crystal	symmetry	case	theory	remark	average DOS within approximately ±0.4 eV of the Fermi level [states/eV per atom]
C15 TiCo2	Fd-3m	-	r2SCAN meta-GGA	-	1.298
HfWMo₂Si₈	Cmmm, no. 65	neutral Hᵢ center, 24-site supercell	r2SCAN meta-GGA	-	0.193
Au3In	Pm-3m	neutral In-on-Au antisite, 32-atom cell	r2SCAN+SOC	doubtful	0.329
Pd₄SiP	Fddd, no. 70	Ge_Si center, on 1 of 4 sublattice sites	LAK	-	0.523
La₂FeZnC	P4/mmm, no. 123	Ni_Zn center, on 1 of 6 sublattice sites	AM05	doubtful: the cells may be in different spin or electronic states, so their differences needn't come from the stated change	0.808
ZrCrB	P4/nmm, no. 129	neutral V_Cr center, 24-site supercell	r2SCAN meta-GGA	-	0.758
SnGe	Cm, no. 8	-	HSE06 hybrid DFT	-	0.050
MgY2ScC	P4/mmm	Cd substituting for Sc, 1 in 6	r2SCAN+rVV10	-	0.772